Computed values

SrCa2CdO4 (R-3m) was studied in r²SCAN, where its ΔE$_f$ equals -2.65 eV atom⁻¹.
Within r2SCAN+U, Cu$_2$Co(AsO$_4$)$_2$ (P$\bar{1}$, No. 2) is found to have a net spin moment of 0.00 μB/atom.
cubic bismuth tin oxide was studied in r2SCANh, where its net spin moment equals 0.00 μB/atom.
tetragonal thallous perrhenate was studied in r²SCAN, where its net spin moment equals 0.00 μB/atom.
Within HSE06, Si$_2$(CN$_2$)N$_2$ (Aea2, No. 41) is found to have a net spin moment of 0.00 μB/atom.
Within r2SCAN+rVV10, the cesium silver zirconium telluride CsAgZrTe$_3$ (Cmc2$_1$, No. 36) is found to have a ΔE$_f$ of -0.95 eV atom⁻¹.
Within r²SCAN, delafossite silver aluminium oxide (R$\bar{3}$m, No. 166) is found to have a theoretical smallest direct band-gap energy E$_g$,dir of 3.36 eV.
Within r²SCAN, the (112) γ''-NbNi$_3$ surface (I4/mmm, No. 139) (no spin) is found to have an E$_{surf}$ of 2.41 J m⁻².
Within r²SCAN, the zirconium antimonide ZrSb (Cmcm, No. 63) is found to have a volume of 23.8 Å^3/atom.
Within a photodiode's simulation (drift-diffusion, with HSE06's gap and AMSET on r2SCAN+U's bands), the lithium copper oxide Li$_3$CuO$_3$ (P4$_2$/mnm, No. 136) is found to have a bandwidth × quantum efficiency of 0.00 GHz and a photodiode quantum efficiency (QE) at 670 nm of 0.00 %.
the hafnium tin oxide HfSnO$_4$ (Cmmm, No. 65) was studied in r2SCAN+rVV10, where its DOS effective mass of electrons m$_{de}$ equals 0.37 m_0, its hole DOS mass equals 1.76 m_0, its minimum interband spacing to the next-higher band over near-edge electron states equals 1.92 eV, its effective electron mass m$_n$* in the direction of lowest mass equals 0.34 m_0, its effective electron mass m$_n$* in the direction of largest mass equals 0.43 m_0 and its magnitude of the exchange splitting of the conduction band edge equals 0.00 eV.
Within r2SCAN+rVV10, from the optical spectrum, intermetallic La$_2$NiZn (P2$_1$/m, No. 11) is found to have a Drude plasma energy ħω_p of 2.66 eV.
BaHo2NiO5 (Immm) was studied in r2SCAN+U, with HSE06's ε∞, where its ω$_{max}$(Γ) with LO–TO splitting equals 817 cm-1.
Cs$_3$IO$_5$ (Cmcm, No. 63) was studied in r2SCANh, where its ΔE$_f$ equals -1.22 eV atom⁻¹.
the niobium carbide Nb$_3$C$_2$ (C2/m, No. 12) (start: r²SCAN) was studied in G0W0 from r2SCAN, where its inelastic lifetime τ of 2 eV electrons in the G0W0 approximation equals 8.1 fs, its G0W0 electron inelastic scattering length at 2 eV equals 2.9 nm, its G0W0 quasiparticle lifetime of holes 2 eV below the Fermi level equals 6.2 fs, its G0W0 hole inelastic mean free path at 2 eV equals 1.65 nm and its G0W0 electron inelastic scattering length at 5 eV equals 0.5 nm.
alpha-GeSe (Pnma) was studied in HSE06+D3, where its net spin moment equals 0.00 μB/atom.